Simulation summary

Crystal & Case & Functional & Remark & Energetically favored charge state with E$_F$ at the VBM of silicon [e] & Defect charge state with the Fermi level at the Si conduction band edge [e] \\
\hline
H_i close to the Si(111)–SiO$_2$ boundary & host a-SiO$_2$, depth from interface 1: 5.2 Å, bonded neighbors: 1 H at q = +1, 1 H at q = -1 & TASK & one site in one model; shallow levels aren't counted; its rebonding leaves an atom further out short of a bond; the defect moves or rebonds away from this site & 0.00 & -1 \\